We ran HSE06 hybrid DFT on Sn2Mg2SSe3 (P3m1) (on the lattice of Pb2Mg2SSe3) and found that its calculated VBM–CBM gap is 1.40 eV.